extra O atom at an interstitial site near the amorphous HfO$_2$/amorphous SiO$_2$ interface, within the a-HfO$_2$ film, 2.1 Å away from interface no. 2, (1 Hf, 1 Si)-coordinated at net charge 0, (2 Hf, 1 Si)-coordinated at net charge -2 | HSE06 (remark: one site in one model; a metastable level; its depth differs with its charge; this method missed its lab check; includes rebonding) | vertical charge transition level above the VBM of amorphous HfO$_2$ (charge -1 → -2) 3.67 eV | Franck-Condon shift in the final state of the -1 → -2 charge transition 2.03 eV | configuration coordinate displacement ΔQ for the -1/-2 transition 7.2 amu^½ Å